Computed values

Crystal & Space group & System & Functional & Remark & Result \\
\hline
UPd5Al2 & I4/mmm & +0.75% biaxial strain in the (110) plane & DFT (PBEsol) & doubtful: the result may have an error that comes from the set-up or the analysis & largest single-site spin moment (m$_{max}$) 1.918 μB \\
NbV$_2$Sb & Ama2 & - & r2SCAN+D3(BJ) & - & volume per atom 15.8 Å^3/atom \\
Pt3Si & Pm-3m & - & SCAN & - & density of electronic states g(E) within roughly 0.2 eV on either side of the Fermi level 0.342 states/eV per atom; average Fermi velocity 3.722 10⁵ m/s \\
FePd$_6$Ir & P4/mmm & - & MACE-MPA-0 (machine-learned potential) & without LO-TO splitting & highest optical phonon frequency at Γ 208 1/cm \\
Cu4Hg2SiGeS4Se4 & P1 & at 4 GPa & hybrid DFT (HSE06) & - & lattice parameter a 6.548 Å; b lattice parameter 6.600 Å; lattice constant c 7.850 Å; density 6.136 g/cm3; nearest-neighbor distance averaged over all atoms 2.273 Å; shortest Ge–neighbor distance in the first coordination shell 2.213 Å \\
Sb$_2$Te$_3$ (antimony telluride) & P-3m1 & +3% strain along [1-100], no Poisson relaxation & HSE06+D3 & - & theoretical min. direct gap 0.576 eV; energy difference ΔE with respect to the unstrained lattice 5.689 meV/atom; σ$_{uniaxial}$ (tensile > 0) 1.835 GPa \\
Zr$_4$HfAlN$_6$ & C2/m & -1% isotropic strain within the (001) plane & HISS & - & volume per atom 12.5 Å^3/atom \\
C$_3$H$_5$ClN$_2$S & P2$_1$/c & - & OFR2 & doubtful & CBM effective mass 5.12 m₀ \\